## KGeVCl6(11-20) slab [P312], 6.5 Å film
HSE06 results
surface energy: 0.04 J m⁻²

## Cu2MoTi3(110) slab [P4/mmm], 4.4 Å film
PBEsol results
surface energy: 2.11 J m⁻²

## ordered Cd0.2Zn0.8O(100) slab [I-4], 14.7 Å film
HSE06 results
surface energy: 1.48 J m⁻²

## Sc3PdO [Cmcm], (110) surface, 6.4 Å film
PBEsol results
surface energy: 1.45 J m⁻²

## K2IrBr6 [C2/m], (001) surface, 11.9 Å film
LDA results
remark: doubtful: it includes the strain energy of another functional's geometry
surface energy: 0.19 J m⁻²

## V2Se3(001) slab [P-1], 7.8 Å film
r2SCAN results
remark: not the ground state
surface energy: 0.44 J m⁻²

## ordered MgGe0.5Si0.5O3(010) slab [P21/c], 10.1 Å film
HISS results
remark: doubtful: it includes the strain energy of another functional's geometry
surface energy: 1.51 J m⁻²

## RuCr8(110) slab [I4/mmm], 18.1 Å film
MACE-MPA-0 (machine-learned potential) results
surface energy: 2.95 J m⁻²

## Pb3SSe2(010) slab [P21/m], 4.3 Å film
WC results
remark: doubtful: it includes the strain energy of another functional's geometry
surface energy: 0.30 J m⁻²

## 9R copper(0001) slab, 12.4 Å film
rev-vdW-DF2 results
surface energy: 1.59 J m⁻²
expt.: Cu (Fm-3m): mean surface energy = 1.65 J/m² (solid-vapour)

## TmSeO3Cl(010) slab [Pnma], 10.3 Å film
PBEsol results
surface energy: 0.38 J m⁻²

## iridium tetrafluoride (IrF4) [Fdd2], (010) slab, 9.5 Å film
PET-OMat-S (machine-learned potential) results
surface energy: 0.59 J m⁻²

## Cs2Y2S3Te [P3m1], (11-20) surface, 6.2 Å film
PBEsol results
surface energy: 0.56 J m⁻²

## Ru4NbTi3(110) slab [P4/mmm], 6.5 Å film
HSE06 results
remark: doubtful: it includes the strain energy of another functional's geometry
surface energy: 2.81 J m⁻²

## Ce2SeF4(10-11) slab [R-3m], 3.5 Å film
PBEsol results
surface energy: 0.63 J m⁻²

## SnV2(100) slab [I4/mmm], 4.8 Å film
mBEEF results
remark: doubtful: it includes the strain energy of another functional's geometry
surface energy: 2.06 J m⁻²